| crystal | symmetry | system | method | remark | result |
|---|---|---|---|---|---|
| O1-nickel(IV) oxide | - | +3% axial strain along [0001] at fixed cross-section | rVV10 | doubtful: it relaxed to a cell whose proportions differ from the given one's by over 8% | direction-averaged hole mass m_h (harmonic mean) 3.434 m_0; strain energy E_s 1.191 meV atom⁻¹; uniaxial stress (+ tensile, − compressive) 1.175 GPa |
| Ge4SeTe3 | Cm | -1.2% biaxial strain in the (001) plane | DFT (PBEsol) | doubtful: the gap is so narrow that the bands may be inverted | direction-averaged hole mass m_h (harmonic mean) 0.063 m_0 |
| calcium thiosilicate (Ca2SiS4) | No. 11 | using the Sr2SiS4 cell parameters | MS-B86bl | doubtful | direction-averaged hole mass m_h (harmonic mean) 1.122 m_0 |
| CsAuSe2 | P4/mbm | at 1.5 GPa | AK13 | - | direction-averaged hole mass m_h (harmonic mean) 1.402 m_0 |
| NbO4Rb3 | No. 121 | - | DFT (LDA) | - | direction-averaged hole mass m_h (harmonic mean) 2.886 m_0; VRH shear modulus G 8.81 GPa; modulus of elasticity (Hill average) 24.62 GPa; C11 50.69 GPa; C12 35.05 GPa |
| CaZnAsI | R-3m | +1.8% shear strain between [1-100] and [0001] | r²SCAN+D3(BJ) | - | direction-averaged hole mass m_h (harmonic mean) 0.318 m_0; strain energy E_s 0.228 meV atom⁻¹; shear stress 0.138 GPa |
| C12H28NiP2Se4 | No. 14 | at 4.5 gigapascals | DFT (r2SCAN) | doubtful | direction-averaged hole mass m_h (harmonic mean) 7.402 m_0 |
| C18H4F4N4S4 | No. 2 | at 2 gigapascals | rVV10 | - | direction-averaged hole mass m_h (harmonic mean) 1.479 m_0 |